Formula & System & Theory & Enthalpy of solution of Hf substituting for Ge [eV] & Solution energy of Hf on the Ge site at saturation [eV] & Hf_Ge defect relaxation volume ΔV_rel [Å3] \\
\hline
A15 niobium-germanium & dilute Hf dopant & DFT (r2SCAN) & -0.57 & -0.02 & 6.6 \\